With HSE06 hybrid DFT, we obtain for Cd<sub>3</sub>SeS<sub>2</sub> (Cmc2<sub>1</sub>) a theoretical least direct gap of 2.00 eV.

With vdW-DF-cx, we obtain for Cd3Se2S (Cc) a density of 5.36 g/cm³ and an energy above competing phases of 2 meV/atom.